First-principles data

beta-Si3N4 [P63/m], Pt on Si's site, charge -1, spin 1/2, about C1 symmetry by r2SCAN on HSE06 geometries => total spin population on the N atoms 0.42 electrons, total spin population on the Pt atoms 0.53 electrons, total spin population on the Si atoms 0.06 electrons